Calculated properties

CaMoO4 [I41/a], (001) surface, 8.3 Å film | LDA | γ_surf 0.65 J m⁻²